Calculated properties

1. gaseous SiHCl2Br, name: bromodichlorosilane: r2SCAN-D4//ωB97X-D3(BJ) ionization energy (adiabatic) 10.56 eV
2. Cu in place of one Co atom 3.8 Å below the Co/Si-terminated CoSi2(110) surface: rev-vdW-DF2 (remark: this method missed its lab check on pure metals) formation energy of substitutional Cu on the Co site, referenced to solid Cu and ferromagnetic solid Co 1.42 eV
3. dissociation step HCp(ad) → Cp(ad) + H(ad) on the Al/Ni termination of NiAl(110): rev-vdW-DF2 r(C···H) of the scissile bond in the transition structure 1.57 Å, imaginary frequency of the transition state (magnitude, rigid slab) 523 1/cm, q_ads(TS), net Bader charge -0.33 e, E_ZPE(TS) − E_ZPE(IS) -0.18 eV
4. 2-atom Ru cluster on bare bixbyite In2O3(111), energetically lowest form found, including reactive binding to the surface: rev-vdW-DF2 (remark: the same calculation in r2SCAN+rVV10 missed its lab check; it reacts with the surface, and a lower structure may well be missing) island binding energy per atom with respect to well-separated adatoms (> 0 if bound) 0.53 eV, formation energy per atom relative to the bulk metal 2.29 eV, energy released per atom on forming the adsorbed cluster from free gas-phase atoms (positive if exothermic) 4.87 eV